With r2SCAN meta-GGA, we obtain for a-Si₂₁.₉Ta₁₃.₅O₃₈.₈N₂₅.₈ (remark: a learned potential made the glass) a formation energy of -2.065 eV/atom. Calculations on amorphous B44Si39Ge17 oxide with r2SCAN+rVV10 (remark: a learned potential made the glass) yield a density of 2.286 g/cm³, a Young's modulus of 38.2 GPa, a mean coordination of the cations of 3.55, a mean bond length of 1.550 Å and a formation energy of -2.55 eV/atom. Calculations on amorphous Al/Sr-doped SiO₂ (13 cation % Al and 8 cation % Sr) with r2SCAN with HSE06's shift (remark: a learned potential made the glass) yield a calculated Tauc gap of 6.89 eV and a refractive index at 633 nm of 1.506. Calculations on a-Si-K-Al-B-O (cation ratio Si:K:Al:B = 50:28:16:6) with r2SCAN with HSE06's shift (remark: a learned potential made the glass) yield a calculated Tauc gap of 6.07 eV and a refractive index at 633 nm of 1.468. Calculations on a-Si-K-P-O (cation ratio Si:K:P = 55:30:15) with r2SCAN+rVV10 (remark: a learned potential made the glass) yield a density of 2.350 g/cm³, a Young's modulus of 38.4 GPa, a mean coordination of the cations of 4.87, a mean bond length of 2.139 Å and a formation energy of -2.75 eV/atom. Calculations on amorphous germanium-antimony-selenium-sulfur (16 at.% Ge, 9 at.% Sb, 45 at.% Se and 30 at.% S) with r2SCAN with HSE06's shift (remark: a learned potential made the glass) yield a refractive index at 1550 nm of 2.449. With r2SCAN with HSE06's shift, we obtain for a-Si-La-Ti-Zr-O (cation ratio Si:La:Ti:Zr = 59:21:15:5) (remark: a learned potential made the glass) a calculated Tauc gap of 4.55 eV and a refractive index at 633 nm of 1.777. Calculations on a-Si-B-O (cation ratio Si:B = 59:41) with r2SCAN+rVV10 (remark: a learned potential made the glass) yield a density of 2.074 g/cm³, a Young's modulus of 43.3 GPa, a mean coordination of the cations of 3.58, a mean bond length of 1.533 Å and a formation energy of -2.80 eV/atom.